Computed values

1. two-quintuple-layer α-In2Se3 slab with stacking sequence AbBcA-BaCcB and both tetrahedral sides turned away from the van der Waals gap, layers pressed together at 4 GPa, registry given from bottom to top, anions as capital letters: rev-vdW-DF2 (remark: not checked against measurements; a layer's own planes slip at some shifts, so it may keep its form only by symmetry) E_VBM − E_vac (top side) -4.917 eV, CBM energy referenced to the top-surface vacuum level -4.730 eV
2. H_i in a-Ga2O3: r2SCAN (remark: a learned potential made the glass; not checked against measurements; leaves out levels buried in the valence band; some of its traps are shallow in r2SCAN, and may ionise in a larger cell) standard deviation over sites of the filled Kohn-Sham defect level (charge -1, as a hydroxyl beside two trapped electrons) 0.43 eV
3. GaAs (space group F-43m), intrinsic stacking fault on (111), under 3% compressive strain along the plane's normal, counting the work against that constant stress: HSE06 on r²SCAN geometries (remark: not checked against measurements) planar fault energy 62.0 mJ/m²
4. Cu3P (space group P63cm): rev-vdW-DF2 relative energy of a competing P-3c1 phase (this structure = 0) 0.001 eV/atom